Calculated properties

Crystal  Symmetry  Case  Method  Remark  Result
vanadium molybdenum boride (VMoB3)  No. 38  ordered Amm2 structure with 56% unlike-atom pairs  DFT (PBEsol)  -  near-Fermi-level density of states (DOS, window half-width ≈ 0.4 eV) 0.391 states/eV per atom; ΔE vs. C2/m order -5.636 meV per atom
Hf2Cr3Si  P63/mmc  -  rev-vdW-DF2  -  near-Fermi-level density of states (DOS, window half-width ≈ 0.4 eV) 0.926 states/eV per atom
Ta4MoTe10  R3m  -  rev-vdW-DF2  -  near-Fermi-level density of states (DOS, window half-width ≈ 0.4 eV) 0.587 states/eV per atom
tin telluride (Sn3Te)  No. 82  -  WC  -  near-Fermi-level density of states (DOS, window half-width ≈ 0.4 eV) 0.535 states/eV per atom
Ge2 Hf2 Ni4 Si2 Zr1  No. 71  -  BEEF-vdW  -  near-Fermi-level density of states (DOS, window half-width ≈ 0.4 eV) 0.395 states/eV per atom
RhCo3Ni2Ga6  I4/mmm  -3% biaxial strain in the (110) plane  DFT (PBEsol)  doubtful: the cells may be in different spin or electronic states, so their differences needn't come from the stated change  near-Fermi-level density of states (DOS, window half-width ≈ 0.4 eV) 0.568 states/eV per atom
Fe3Ir8  C2/m  -  HSE06 hybrid DFT  -  near-Fermi-level density of states (DOS, window half-width ≈ 0.4 eV) 0.482 states/eV per atom; spin polarization ratio near the Fermi energy 5.19 %; maximum local spin moment 3.513 μ_B
titanium aluminum platinum phosphide (TiAlPt10P2)  No. 139  -  DFT (PBEsol)  -  near-Fermi-level density of states (DOS, window half-width ≈ 0.4 eV) 0.435 states/eV per atom
Mg5CrNi2O8  P4/mmm  -  DFT-LDA  doubtful: the run may have ended in a false, metastable or unconverged electronic or spin state  near-Fermi-level density of states (DOS, window half-width ≈ 0.4 eV) 0.752 states/eV per atom; maximum local spin moment 0.000 μ_B
Mg-Fe-Pd-Pt compound MgFePdPt  No. 47  -  DFT (PBEsol)  -  near-Fermi-level density of states (DOS, window half-width ≈ 0.4 eV) 0.673 states/eV per atom; spin polarization ratio near the Fermi energy -60.70 %; maximum local spin moment 3.078 μ_B
vanadium tin telluride (VSn4Te10)  No. 164  -3% strain applied along the [11-20] axis  TASK  -  near-Fermi-level density of states (DOS, window half-width ≈ 0.4 eV) 0.554 states/eV per atom; spin polarization ratio near the Fermi energy 17.03 %; maximum local spin moment 2.413 μ_B
V-Co-Ga compound VCo5Ga6  No. 71  +3% biaxial strain parallel to (010)  MS-PBEl  -  near-Fermi-level density of states (DOS, window half-width ≈ 0.4 eV) 0.447 states/eV per atom; spin polarization ratio near the Fermi energy 20.00 %; maximum local spin moment 1.898 μ_B
Pt-Pd compound PtPd15  No. 187  fixed PtAu15 cell  r2SCAN meta-GGA  -  near-Fermi-level density of states (DOS, window half-width ≈ 0.4 eV) 2.111 states/eV per atom
Y3Cu4Ge4  Immm  -  r²SCAN+SOC  doubtful: the average over energy may be far from the value at the Fermi level itself, and can even change the other way  near-Fermi-level density of states (DOS, window half-width ≈ 0.4 eV) 0.218 states/eV per atom
Ge1 Rh2 Si1 Sr1  No. 42  I4mm-type ordering  HSE06 hybrid DFT  -  near-Fermi-level density of states (DOS, window half-width ≈ 0.4 eV) 0.235 states/eV per atom
Sr9Cd4Bi9  Pbam  +1% biaxial strain in the (010) plane  DFT (PBEsol)  -  near-Fermi-level density of states (DOS, window half-width ≈ 0.4 eV) 0.283 states/eV per atom; elastic strain energy 1.295 meV per atom; mean biaxial stress (tension positive) 0.587 GPa
Sc-Fe-Ru-Pd compound Sc8Fe3RuPd4  No. 139  +1% strain applied along the [001] axis  DFT (PBEsol)  -  near-Fermi-level density of states (DOS, window half-width ≈ 0.4 eV) 0.484 states/eV per atom; elastic strain energy 0.859 meV per atom; σ (uniaxial, tension positive) 1.601 GPa
scandium cobalt silicide (Sc3Co4Si4)  No. 71  -  DFT (PBEsol)  -  near-Fermi-level density of states (DOS, window half-width ≈ 0.4 eV) 0.730 states/eV per atom
Al4 As4 Ga3 N3  No. 44  -  r2SCAN meta-GGA  -  near-Fermi-level density of states (DOS, window half-width ≈ 0.4 eV) 0.101 states/eV per atom
Mn-Fe-Ru-Pd compound MnFe8Ru3Pd4  No. 99  -  DFT (PBEsol)  doubtful  near-Fermi-level density of states (DOS, window half-width ≈ 0.4 eV) 1.081 states/eV per atom; spin polarization ratio near the Fermi energy -12.87 %; shear modulus (VRH average) 117.6 GPa; Hill Young's modulus EH 293.3 GPa; single-crystal elastic constant C11 407.8 GPa; single-crystal elastic constant C12 41.20 GPa
Fe-Pd compound Fe7Pd9  No. 139  +0.5% biaxial strain parallel to (110)  DFT (PBEsol)  not the ground state  near-Fermi-level density of states (DOS, window half-width ≈ 0.4 eV) 1.515 states/eV per atom; spin polarization ratio near the Fermi energy -13.11 %; maximum local spin moment 2.978 μ_B; elastic strain energy 0.744 meV per atom; mean biaxial stress (tension positive) 1.524 GPa
Mn2Ga2S5  P-3m1  no spin  LAK  -  near-Fermi-level density of states (DOS, window half-width ≈ 0.4 eV) 0.344 states/eV per atom
La4Ni3PtO10  P-1  -1% biaxial strain in the (001) plane  DFT (PBEsol)  -  near-Fermi-level density of states (DOS, window half-width ≈ 0.4 eV) 0.199 states/eV per atom; spin polarization ratio near the Fermi energy -28.25 %; maximum local spin moment 1.265 μ_B
Nb2MoAl12  Cm  +0.5% uniaxial strain along [010]  r2SCAN meta-GGA  -  near-Fermi-level density of states (DOS, window half-width ≈ 0.4 eV) 0.418 states/eV per atom; elastic strain energy 0.211 meV per atom; σ (uniaxial, tension positive) 0.965 GPa